First-principles data

## Pb4SeSTe2 (P4/mmm, No. 123), +4.5% [001]/[110] shear strain
GFN1-xTB (tight binding) results
ΔE vs. the undeformed cell: 2.636 meV per atom
stress in shear: 0.685 GPa

## Nb2CN (I4/mmm, No. 139)
revPBE results
D(E) averaged from about 0.4 eV below to about 0.4 eV above EF: 0.439 states/eV per atom

## BaMg4Si3 (P4/mmm, No. 123)
DFT-PBE results
E_f: -0.29 eV atom⁻¹

## ordered Sn0.75Si0.25O2 (C2/m, No. 12)
DFT-PBEsol results
average distance from the Sn site to its 6 nearest neighbors: 2.063 Å